According to vdW-DF3-opt1, a S atom occupying an I lattice site (2-fold site) in a sheet of PdTeI₂ (25% S substitution) (remark: doubtful) has a WF of 6.15 eV.
At the HSEsol level, ordered RuGe₀.₅Si₀.₅ (110) (space group Fm-3m) (thickness t = 6.3 Å) shows a WF of 4.90 eV.
At the HSE level, the (110) surface of LaCu2 (space group I41/amd) (12.7 Å film) shows a WF of 3.02 eV.
At the r2SCAN+D3(BJ)-ATM level, LaIrGe (001) (space group P2₁3) (thickness t = 12.9 Å) shows a WF of 3.45 eV.
According to LDA, Ti₅GeSb₂ (101) (space group I4/mcm) (thickness t = 4.6 Å) has a WF of 4.40 eV.
At the mBEEF level, HfFe₆Sn₆ (10-11) (space group P6/mmm) (thickness t = 8.1 Å) (remark: not the ground state) shows a WF of 4.49 eV.
According to r²SCAN, the (10-10) surface of Au7Cu2 (space group P-62m) (13.3 Å film) has a WF of 5.11 eV.
At the HSE level, the (001) surface of Au5Cu2 (space group C2/c) (7.3 Å film) (remark: doubtful: the cells may differ in a second way, such as a distortion that only some of them made, so their differences needn't come from the stated change) shows a WF of 4.84 eV.